{"formula": "TiAs₂O₆ClF", "sg": "P3", "xc": "r²SCAN+D3(BJ)", "highest zone-centre vibration of the computed cell [cm⁻¹]": 953.0}